Simulation summary

At the rev-vdW-DF2//r2SCAN+rVV10 level, the removal of one surface atom as LaF3(g) on rearranged form of fluorinated hexagonal La2O3(0001), with F, after replacing 3.3 O per nm² by 2 F each (1.20 nm² cell) (remark: not checked against measurements; a rebuilt layer, which a real surface needn't reach; an upper bound; the slab may be too thin) shows an energy of removal at the most favourable site found, using surface ligands where any are needed of 4.50 eV.
At the RPBE//r2SCAN+rVV10 level, the removal of one surface atom as CCl2(g) on initially bare diamond(100), with symmetric dimers (2×1), after adsorbing 11.9 Cl per nm² (1.01 nm² cell) (remark: not checked against measurements; an upper bound; r2SCAN+rVV10's magnetism here may be an artefact) shows an energy of removal at the most favourable site found, using surface ligands where any are needed of 2.74 eV.
At the rev-vdW-DF2//r2SCAN+rVV10 level, the removal of one surface atom as Pd(g) on initially bare Pd(111), after adsorbing 7.6 Br per nm² (0.79 nm² cell) (remark: not checked against measurements; a rebuilt layer, which a real surface needn't reach; an upper bound; its electronic state is in doubt; r2SCAN+rVV10's magnetism here may be an artefact) shows an energy of removal at the most favourable site found, using surface ligands where any are needed of 4.28 eV.
At the HSE06//r2SCAN+rVV10 level, the removal of one surface atom as Ge(g) on H-capped Ge(110) (H:Ge = 1:1 in the top layer) carrying 1.5 adsorbed O per nm² (1.36 nm² supercell) (remark: not checked against measurements; an upper bound) shows an energy of removal at the most favourable site found, using surface ligands where any are needed of 5.56 eV.